Computed values

AlCu2Ag2 in I4mm, #107, (110)-oriented surface, slab thickness = 8.4 Å by DFT (r2SCAN) -> density of states within about 0.2 eV of the Fermi energy 0.362 states/eV per atom
MgCuAl2 in Cmcm, (001) surface, 14.2 Å film by DFT (PBEsol) -> density of states within about 0.2 eV of the Fermi energy 0.357 states/eV per atom
NbTiZrN3 in Imm2, #44, (010)-oriented surface, slab thickness = 6.6 Å by DFT (PBE) -> density of states within about 0.2 eV of the Fermi energy 0.378 states/eV per atom
PtNiGeSi in Pmn21, (100) surface, 7.0 Å film by DFT (PBE) -> density of states within about 0.2 eV of the Fermi energy 0.473 states/eV per atom
Ag in Fm-3m, #225, (001)-oriented surface, slab thickness = 8.0 Å by SCC-DFTB (tight binding) -> density of states within about 0.2 eV of the Fermi energy 0.266 states/eV per atom
NiLiOS in R3m, #160, (11-20)-oriented surface, slab thickness = 4.6 Å by DFT (PBEsol) -> density of states within about 0.2 eV of the Fermi energy 0.662 states/eV per atom
Ni2CoMn in F-43m, #216, (110)-oriented surface, slab thickness = 4.0 Å by DFT (PBEsol) (remark: doubtful) -> density of states within about 0.2 eV of the Fermi energy 1.170 states/eV per atom
NiAl in R-3m by DFT (PBE) -> density of states within about 0.2 eV of the Fermi energy 0.395 states/eV per atom, average Fermi velocity 6.266 10⁵ m/s
HfSTe in P3m1, #156, 2D slab, N = 4 layers by rVV10 -> density of states within about 0.2 eV of the Fermi energy 0.222 states/eV per atom
InAgPdLi in F-43m, #216, (110)-oriented surface, slab thickness = 9.0 Å by DFT (PBEsol) -> density of states within about 0.2 eV of the Fermi energy 0.452 states/eV per atom
TiHf2CN2 in Imm2, #44, (010)-oriented surface, slab thickness = 9.0 Å by DFT (r2SCAN) -> density of states within about 0.2 eV of the Fermi energy 0.250 states/eV per atom
B1 HfN by DFT (PBE) -> density of states within about 0.2 eV of the Fermi energy 0.299 states/eV per atom, average Fermi velocity 11.07 10⁵ m/s
B2 AlFe, (110)-oriented surface, slab thickness = 8.2 Å by DFT (PBEsol) -> density of states within about 0.2 eV of the Fermi energy 0.996 states/eV per atom, spin polarization ratio near the Fermi energy -58.41 %, maximum local spin moment 2.088 Bohr magnetons
VTa in Cmmm, #65 by DFT (PBE) -> density of states within about 0.2 eV of the Fermi energy 1.722 states/eV per atom, average Fermi velocity 3.905 10⁵ m/s
Al2CaSi2 in P-3m1, #164, (11-20)-oriented surface, slab thickness = 6.2 Å by PBE+D4 -> density of states within about 0.2 eV of the Fermi energy 0.273 states/eV per atom
AlIn2PSb2 in P3m1, #156 by DFT (PBE) -> density of states within about 0.2 eV of the Fermi energy 0.059 states/eV per atom